DFT results

Ti5V7 in P-3m1, Zr substituting for Ti (next to 6 V), 1 in 15 | r2SCAN+SOC (remark: doubtful: it includes the strain energy of another functional's geometry) | energy of substitution 0.11 eV
Ag1 Cu1 In4 in No. 66, Li$_\text{Cu}$, 1 in 6 | DFT-HSE06 | energy of substitution -0.45 eV
Ge9 Si5 in No. 8, P$_\text{Si}$ (site 2 of 5), 1 in 15 | r2SCAN+SOC (remark: doubtful: it includes the strain energy of another functional's geometry) | energy of substitution 0.70 eV
Ag1 Cd2 Ga1 S2 Se2 in No. 8, Te$_\text{Se}$ (next to 3 Cd and 1 Ga), 1 in 8 | DFT-HSE06 | energy of substitution 0.60 eV
Ir1 Ta4 in No. 87, Cu$_\text{Ir}$, 1 in 5 | DFT-PBEsol | energy of substitution 2.02 eV
Al3 Ga1 N6 Sc2 in No. 99, Ca$_\text{Sc}$ (site 1 of 2), 1 in 8 | DFT-PBEsol | energy of substitution 4.10 eV
Fe1 N1 Ni2 Pd1 in No. 123, Zn$_\text{Fe}$, 1 in 6 | DFT-PBEsol | energy of substitution 0.04 eV
As1 Hg1 S3 Tl1 in No. 64, Ga$_\text{Hg}$, 1 in 4 | DFT-r2SCAN | energy of substitution -0.41 eV
V3Fe in Pm-3n, Zn substituting for Fe, 1 in 8 | DFT-r2SCAN | energy of substitution 0.03 eV
Al3 Fe1 Mn2 in No. 123, Ga$_\text{Al}$ (13-fold site), 1 in 12 | DFT-PBEsol | energy of substitution 0.33 eV
Hf1 S6 Zr3 in No. 12, Te$_\text{S}$ (site 2 of 2), 1 in 18 | AM05 (remark: doubtful: it includes the strain energy of another functional's geometry) | energy of substitution 1.88 eV
Cl6 K2 Sn1 Sr1 in No. 146, Na$_\text{K}$ (site 2 of 2), 1 in 6 | rMS-RPBEl (remark: doubtful: it includes the strain energy of another functional's geometry) | energy of substitution 0.46 eV
HfTiInN in P-3m1, Zr substituting for Ti, 1 in 8 | DFT-PBEsol | energy of substitution 0.11 eV
Hf5TiC6 in P4/mmm, Zr substituting for Hf (site 3 of 3), 1 in 20 | DFT-r2SCAN | energy of substitution 0.22 eV
ferroelectric LiNbO$_{3}$, As$_\text{Nb}$, 1 in 8 | PET-OMat-S (machine-learned potential) | energy of substitution 5.57 eV
Fe1 Ga1 Hf4 in No. 124, Al$_\text{Ga}$, 1 in 4 | DFT-HSE06 | energy of substitution 0.40 eV
Ti3InN in Pm-3m, Ca substituting for In, 1 in 8 | DFT-r2SCAN | energy of substitution 2.88 eV
Ga3 Ge2 Ir1 Mg3 in No. 157, Sb$_\text{Ge}$, 1 in 6 | MACE-MPA-0 (machine-learned potential) | energy of substitution 0.01 eV
HfPt3Pd4 in C2/m, Ti substituting for Hf, 1 in 4 | DFT-HSE06 | energy of substitution 0.98 eV
As1 S2 Sc4 in No. 11, Si$_\text{As}$, 1 in 4 | vdW-DF3-opt2 (remark: doubtful: it includes the strain energy of another functional's geometry) | energy of substitution 1.08 eV
Ta5Nb2MoC8 in C2/m, Bi substituting for Ta (site 1 of 4), 1 in 10 | PET-OMat-S (machine-learned potential) | energy of substitution 7.67 eV
hexagonal GaTe in No. 194, In$_\text{Te}$, 1 in 16 | BEEF-vdW | energy of substitution 2.09 eV
Ga2Al3BAs6 in Pm, In substituting for Ga (site 2 of 2), 1 in 4 | PET-OMat-S (machine-learned potential) | energy of substitution 0.47 eV
half-Heusler TaIrGe, Pt$_\text{Ir}$, 1 in 8 | DFT-r2SCAN (remark: doubtful) | energy of substitution 1.22 eV
trigonal LuH$_{3}$, Ca$_\text{Lu}$, 1 in 6 | DFT-HSE06 | energy of substitution 2.23 eV
Cl1 Cr2 I1 Se2 in No. 25, S$_\text{I}$, 1 in 4 | rVV10 | energy of substitution 0.59 eV
Sc5Se4S in I4/m, Te substituting for Se, 1 in 12 | DFT-HSE06 | energy of substitution 1.23 eV
C4 Hf5 N1 in No. 12, Zr$_\text{Hf}$ (site 1 of 3), 1 in 15 | MACE-MPA-0 (machine-learned potential) | energy of substitution 0.33 eV
Al1 As1 O4 in No. 65, F$_\text{O}$ (next to 2 Al and 1 As), 1 in 32 | SevenNet-0 (machine-learned potential) | energy of substitution -0.81 eV
α-PbO2-type GeO$_{2}$, Be$_\text{Ge}$, 1 in 16 | PET-OMat-S (machine-learned potential) | energy of substitution 2.10 eV
Nb1 Te4 in No. 15, Ca$_\text{Nb}$, 1 in 6 | DFT-PBEsol (remark: doubtful) | energy of substitution -0.43 eV
Ca3 Pt1 Zn3 in No. 2, Ag$_\text{Pt}$, 1 in 4 | DFT-r2SCAN | energy of substitution 1.75 eV